Task: estimate the HSE06 result for Zr2TiS6 (C2/m).
Answer: calculated single-layer band gap 1.51 eV

Task: estimate the r²SCAN with HSE06 band edges result for carbon incorporated on the nitrogen sublattice in Ca4SiN4 (P21/c) (at (0.4, 0.53, 0.6), Wyckoff 4e, for the growth condition that minimizes the defect's E_f) (remark: further charges may be stable).
Answer: midgap formation energy 1.78 eV

Q: What does r²SCAN give for an isolated Pt impurity in ErPdAs (Pnma) (remark: it replaces Pd; with a chemical potential of -0.36 eV for the replaced atom)?
A: The enthalpy of solution from the pure element is -0.32 eV.

Q: What does r²SCAN give for a hole trapped by its own lattice distortion in ZnBe2Se3 (Cc) (remark: no self-trapped carrier was found)?
A: The self-trapping energy E_ST is 0.00 eV.